Calculated properties

| crystal | symmetry | system | observed | method | remark | result |
|---|---|---|---|---|---|---|
| Sn2Si5C | Pm | - | - | HSE06 | - | DOS near E_F (about ±0.4 eV) 0.160 states/eV per atom |
| intermetallic ZrFe2Sn | Fm-3m | - | - | r²SCAN+rVV10 | - | optical transition energy (median) 2.208 eV |
| intermetallic Fe4Co2PtNi9 | Pmmm | - | - | HSE06 | - | DOS near E_F (about ±0.4 eV) 0.222 states/eV per atom; spin polarisation of the electronic states near the Fermi level -17.78 %; maximum site-projected spin moment 3.514 Bohr magnetons |
| HfWO4 | Cmmm | - | - | PBEsol | - | Debye temperature Θ_D from the average sound velocity 414.8 K |
| AgInSe2 | Pna21 | (100) surface, 7.3 Å film | - | r²SCAN+rVV10 | - | conduction band minimum below the vacuum level 4.5 eV |
| PtPdSi | P4/nmm | neutral Pd vacancy, 24-atom cell | - | HSE06 | - | DOS near E_F (about ±0.4 eV) 0.167 states/eV per atom |
| AsSe2 | C2 | 2D sheet, 2 ML | - | rVV10 | doubtful | ionisation energy 5.2 eV |
| Ca2Cu4SiGe | P-3m1 | - | - | HSE06 | - | DOS near E_F (about ±0.2 eV) 0.273 states/eV per atom |
| intermetallic Sc5Zn4Al | P4/mmm | (101) face, 9.7 Å thick film | - | PET-OMat-S (machine-learned potential) | - | E_surf 1.4 J/m2 |
| ScGeTaO6 | P42nm | Ti substituting for Sc, 1 in 4 | - | r²SCAN | - | total spin magnetic moment of the cell 1 Bohr magnetons; maximum site-projected spin moment 0.588 Bohr magnetons |
| In2Ga4BP7 | Cm | Va_P^{0} (site 5 of 7), 28-site supercell, all Δμ = 0 relative to the elemental phases | - | WC | doubtful: it includes the strain energy of another functional's geometry | defect formation energy 1.7 eV |
| HgAsP | P3m1 | (11-20) face, 5.2 Å thick film | - | PBEsol | - | E_surf 0.4 J/m2 |
| intermetallic VAu3 | P4/nmm | - | - | HSE06 | doubtful: it includes the strain energy of another functional's geometry | formation energy from the elements 0.0 eV atom⁻¹ |
| Cu4NiAgAl6 | I4/mmm | - | - | PBEsol | - | mean atomic volume 13 A^3/atom |
| magnesium nickel oxide (Mg3Ni5O8) | R-3m | Al_Ni (site 1 of 3), 1 of 10 replaced | - | PBEsol | not the ground state | maximum site-projected spin moment 1.553 Bohr magnetons |
| intermetallic Zr2MnPt9 | P4/mmm | Zr_Pt^{0} (site 1 of 4), supercell of 24 atoms | - | r²SCAN | - | DOS near E_F (about ±0.4 eV) 0.332 states/eV per atom; spin polarisation of the electronic states near the Fermi level -8.13 %; total spin magnetic moment of the cell 9.313 Bohr magnetons; maximum site-projected spin moment 4.220 Bohr magnetons |
| Hf5ZrFe2 | Cm | - | - | SevenNet-0 (machine-learned potential) | - | polycrystalline shear wave velocity 1.008 km/s; Debye temperature Θ_D from the average sound velocity 126.8 K |
| CaTiF6 | Fm-3m | (001) surface, 4.1 Å film | - | GW (G₀W₀@PBEsol) | - | calculated E_g^dir 10.52 eV |
| Ni2PO5 | Fddd | Va_Ni^{0}, 32-site supercell, all Δμ = 0 relative to the elemental phases | - | PBEsol | - | defect formation energy 2.7 eV |
| Re3SnS4Te4 | R3m | Va_S^{0} (next to 2 Re), supercell of 24 atoms | - | HSE12s | - | DOS near E_F (about ±0.4 eV) 0.322 states/eV per atom |
| intermetallic Mo6CoPt | P4/mmm | Va_Mo^{0} (next to 8 Mo and 4 Pt), supercell of 32 atoms | - | r²SCAN | - | DOS near E_F (about ±0.4 eV) 0.983 states/eV per atom |
| aluminium arsenide (AlAs) | P4_2/mnm | Ge_As, 1 of 16 replaced | undoped AlAs (F-43m): band gap = 2.16 eV (approximate) | HSE06 | - | calculated widest band gap in the vicinity of the Fermi level 1.698 eV; calculated energy of the lowest unoccupied state relative to the highest occupied state 0.000 eV |
| RuPtNi2Al2 | - | (110) film, about 8 Å thick, with Cu for the outermost Al | - | HSE06 | doubtful | vacuum work function 4.8 eV |
| barium strontium sulfide (Ba2SrS3) | - | (100) thin film, thickness ≈ 11 Å, indexed as {110} in the underlying cubic cell, Ca substituted for the outermost Ba | - | HISS | - | conduction band minimum below the vacuum level 2.2 eV |